First-principles data

At the r²SCAN+rVV10 level, one CO molecule in glassy SiO₂ of low density (at one cell's bottleneck, in a ring of 10 Si and 10 O atoms, centred 2.86 Å from the nearest atom of the undisturbed glass, closest contact O to O 2.92 Å, at the transition state) (remark: the glass is a bond-switching model) shows a harmonic wavenumber ν̃ of the highest-frequency guest mode in a rigid glass matrix of 2190 cm⁻¹, a guest harm. vib. freq. (2nd highest, glass fixed) of 130 cm⁻¹, a 3rd highest harmonic eigenfrequency of the guest with the glass immobilised of 130 cm⁻¹, a rigid-host harmonic frequency ω of guest mode 4 (in descending order of frequency) of 80 cm⁻¹ and a rigid-host harmonic frequency ω of guest mode 5 (in descending order of frequency) of 50 cm⁻¹.